First-principles data

Calculations on Cl at a Σ = 5 (001) twist boundary in bcc Mo (substituted for the most compressed Mo atom, one solute atom per 0.99 nm² of grain boundary) with r²SCAN (remark: this method missed its lab check) yield a solute binding energy relative to a substitutional site in bulk Mo, negative if bound of -1.26 eV.